With r2SCAN ΔSCF on r2SCAN+rVV10 geometries, we obtain for a Cl atom (in C6H18ClInSbSi2; bonded to In; accepting an H bond from O) of the adsorbed product of the step O-InCl2* + Sb(SiMe3)3 → O-InCl(Sb(SiMe3)2)* + SiMe3Cl (earlier: InCl3 monomer binds at O-H and loses Cl as HCl) on low-cristobalite SiO2 (101) facet terminated by single silanols at 4.9/nm² (θ = 0.61 nm⁻²) (remark: its lab check passed, but had no case like this; the product may have lower forms; less sure, as electrons probably drifted into a level that the hole pulls down) a core-level Cl 2p3/2 binding energy (from the vacuum level of the adsorbate-free surface, calibrated to one measured line) of 204.39 eV.
With r2SCAN ΔSCF on r2SCAN+rVV10 geometries, we obtain for a Cl atom (in Cl2Ti; bonded to Ti, and to W of the surface; one of 2 alike) of the adsorbed product of the step TiCl3* → TiCl2* + Cl* (earlier: TiCl4 dissociates at its bond to Cl) on adsorbate-free W(110) (θ = 0.88 nm⁻²) (remark: its lab check passed, but had no case like this; the product may have lower forms) a core-level Cl 2p3/2 binding energy (from the Fermi level, calibrated to one measured line) of 198.90 eV.